DFT results

| formula | space group | system | functional | calculated band gap [eV] | lab value |
|---|---|---|---|---|---|
| FeBiO3 | R-3c, No. 167 | - | PBEsol+DMFT | 1.97 | - |
| Mo5W3 | P-4m2, No. 115 | - | r²SCAN+SOC | 0.00 | - |
| ScYO3 | R32, No. 155 | - | DD-RSH-CAM | 7.61 | ScYO3 (amorphous): band gap 6.0 eV (film) |
| Mo3WS6Te2 | P3m1, No. 156 | ε_biax = +2.4% in the (0001) plane | M05 | 1.21 | - |
| Ag2AuMg4 | R-3m, No. 166 | - | r2SCAN | 0.00 | - |
| AlNH2 | P3m1, No. 156 | using the GaNH2 cell parameters | DD-RSH-CAM | 6.93 | - |
| Hg2Zn3Te5 | R3m, No. 160 | using the Cd3Hg2Te5 cell parameters | SCAN0 | 1.14 | - |
| TiTa4CN4 | P3m1, No. 156 | - | HSE06 | 0.00 | - |
| HgNaSbSe4 | I-4, No. 82 | using the NaHgSbS4 cell parameters | WC | 0.90 | - |
| NaKTe | F-43m | - | HSE12s | 2.79 | - |
| HfHgF6 | Fm-3m, No. 225 | - | HSE06 | 5.83 | - |
| Sn3HfSSe7 | P3m1, No. 156 | ε_biax = -1.2% in the (0001) plane | rVV10 | 0.35 | - |
| SrN6 | Fddd | - | LDA | 3.61 | - |
| SrLaAg2Ga2 | P-3m1 | +2.4% uniaxial strain along [11-20] | HSE06 | 0.00 | - |
| NiTiSi4 | P4/mmm, No. 123 | +1.6% biaxial strain in (100), no Poisson relaxation | PBEsol | 0.00 | - |
| HfSiSe | P4/nmm, No. 129 | using the HfGeSe cell parameters | r²SCAN+rVV10 | 0.00 | - |